DFT results

CaCrO4·H2O (Pbca) by DFT (r2SCAN) -> nearest-neighbour bond length d(O–H) 0.98 Å, nearest-neighbour bond length d(Cr–O) 1.62 Å, nearest-neighbour bond length d(Ca–O) 2.35 Å
NaCuTiS3 (Pnma) by r²SCAN+SOC -> spin splitting ΔEVB 0.00 meV, α (VB spin splitting) 0.00 eV Å, spin splitting ΔCB 0.00 meV, linear spin-splitting coefficient of the conduction band 0.00 eV Å
CuF2·2H2O (C2/m) by r²SCAN+U+rVV10 -> average volume per atom 8.0 Å³/atom
K3CeF8 (Pm-3m) by DFT (r2SCAN) -> interband ε2 at 3 eV 0.00, interband ε2 at 5 eV 0.95
SrNiZr2N4 (Cmcm) by DFT (r2SCAN) -> bulk elastic modulus 174 GPa
Zr5N6 (C2/m) by DFT (r2SCAN) -> bulk elastic modulus 219 GPa
BaBe2(BO3)2 (C2/c) by hybrid DFT (HSE06) -> calculated VBM–CBM gap 7.44 eV
NaAgMoBr6 (P-31c) by r²SCAN+U+rVV10 -> mean Bader atomic volume of sodium 9.0 Å3, mean Bader atomic volume of silver 20.2 Å3, mean Bader atomic volume of molybdenum 14.0 Å3, mean Bader atomic volume of bromine 34.4 Å3
Mg5Ir6Si (Immm) by DFT (r2SCAN) -> EFG tensor eigenvalue Vzz for Si 0.95 ×10²¹ V/m², η of the EFG at Si 0.67
Ra2NbMoO6 (Fm-3m) by r²SCAN+U -> EFG tensor eigenvalue Vzz for Mo -0.104 ×10²¹ V/m², η of the EFG at Mo 0.00, absolute value of eQV_zz/h at the molybdenum nucleus 0.055 MHz, position of the highest-frequency peak in the molybdenum NQR spectrum 0.017 MHz, EFG tensor eigenvalue Vzz for O 3.81 ×10²¹ V/m², η of the EFG at O 0.06
Li4CrTi3S8 (Cm) by DFT (r2SCAN) -> effective electron mass in the b direction 0.60 mₑ, me* at 5° from c 1.3 mₑ, effective mass of electrons at an angle of 5° to the normal of the (100) plane 14 mₑ
C15H15N3O2S (P-1) by hybrid DFT (HSE06) -> calculated minimum direct band gap 3.28 eV, calculated E_gap with SO coupling 3.28 eV
LaRu2P (Cmcm) by DFT (r2SCAN) -> mean atoms-in-molecules (AIM) charge on La 1.49 e, mean atoms-in-molecules (AIM) charge on Ru -0.48 e, mean atoms-in-molecules (AIM) charge on P -0.53 e
Na2TiV2S6 (C2/m) by DFT (r2SCAN) -> average volume per atom 19.3 Å³/atom
Ta2NbZn (P21/m) by DFT (r2SCAN) -> interband ε2 at 3 eV 16, interband ε2 at 5 eV 13
La4FeZn (C2/c) by DFT (r2SCAN) -> resistivity–mean free path product along the worst axis 33.6 ×10⁻¹⁶ Ω m², spin polarization of the current 1 %
Tl9SmTe6 (I4/m) by r²SCAN+rVV10 -> electron occupation of the 6s subshell per thallium atom 1.8, DOS-weighted average of E − E_VBM over occupied Tl 6s states -5.18 eV, electron occupation of the 6p subshell per thallium atom 1.2, electron occupation of the 5d subshell per samarium atom 1.9, electron occupation of the 5s subshell per tellurium atom 1.7, DOS-weighted average of E − E_VBM over occupied Te 5s states -10.66 eV
CuMgF5 (C2/c) by r²SCAN shifted to the HSE06 gap -> long-wavelength refractive index 1.64, high-frequency dielectric constant 2.70, refractive index at 589 nm 1.70, long-wavelength birefringence 0.103, birefringence Δn at 589 nm 0.134, V-number 14
Ce3Ni2Si8 (Cmmm) by DFT (r2SCAN) -> net magnetization 0.00 Bohr magnetons per atom
La2Pd4Zn5 (Fmmm) by DFT (r2SCAN) -> interband ε2 at 3 eV 10, interband ε2 at 5 eV 7.1
MnTi5Te10 (P-1) by r²SCAN+rVV10 -> absolute value of the spin moment μS at the Mn site (SOC included) 4.15 Bohr magnetons, net spin moment μS from a spin-orbit calculation 2.68 μB per formula unit
MgAg2Zn2 (P4/mbm) by DFT (r2SCAN) -> average volume per atom 16.7 Å³/atom
ScMg2Ag6 (C2/c) by DFT (r2SCAN) -> Sc 3d projected DOS at the Fermi level (states/eV per Sc atom) 1.06, Ag 4d projected DOS at the Fermi level (states/eV per Ag atom) 0.044
Mn2CuSnGe (Pmma) by DFT (r2SCAN) -> EFG tensor eigenvalue Vzz for Cu -2.11 ×10²¹ V/m², η of the EFG at Cu 0.92, absolute value of eQV_zz/h at the copper nucleus 11.2 MHz, position of the highest-frequency peak in the copper NQR spectrum 6.35 MHz, EFG tensor eigenvalue Vzz for Sn -19.7 ×10²¹ V/m², η of the EFG at Sn 0.24
Co3GeN (Cmcm) by DFT (r2SCAN) -> stiffness coefficient c11 297 GPa, stiffness coefficient c12 134 GPa, stiffness coefficient c13 120 GPa, stiffness coefficient c22 265 GPa, stiffness coefficient c23 184 GPa, stiffness coefficient c33 338 GPa
NiRh3Se8 (C2/m) by r²SCAN+rVV10 -> unscreened plasma energy of the conduction electrons 3.59 eV, minimum Drude plasma frequency over polarization directions 3.00 eV, lowest plasmon frequency 21.51 eV, solar absorptivity of the opaque material 44 %, VLT (10 nm film) 26 %, hyperbolic bandwidth 0.00 eV
SmMnSi (P4/nmm) by DFT (r2SCAN) -> largest sphere-integrated spin magnetic moment (4f moments omitted) 3.69 Bohr magnetons
W3MoCr4 (P4/mmm) by DFT (r2SCAN) -> resistivity–mean free path product along the worst axis 11.1 ×10⁻¹⁶ Ω m², spin polarization of the current -18 %
UTc2Cu (P4/mmm) by DFT (r2SCAN) -> average volume per atom 15.4 Å³/atom
Sc2Hf2Zr (Cmcm) by DFT (r2SCAN) -> net magnetization 0.00 Bohr magnetons per atom
bixbyite indium oxide (Ia-3) by hybrid DFT (HSE06) -> calculated VBM–CBM gap 2.60 eV [experiment: band gap = 2.7 eV (300 K, indirect)]
Y2Rh2Si (C2/c) by DFT (r2SCAN) -> reflectivity for light of wavelength 450 nm 47 %, reflectivity for light of wavelength 550 nm 49 %, reflectivity for light of wavelength 633 nm 51 %, reflectivity for light of wavelength 650 nm 52 %